Calculated properties

Crystal, Case, Functional, Remark, Piezoelectric modulus e31 [C m⁻²], Piezoelectric modulus e15 [C m⁻²], Effective e31 of a clamped film [C m⁻²]
wz-AlN with a cation-site Sc concentration of 41.7%, "(0001) film, +3% biaxial strain, one Al28Sc20N48 SQS, single-domain", r2SCAN, not checked against measurements, -0.81, -0.04, -5.83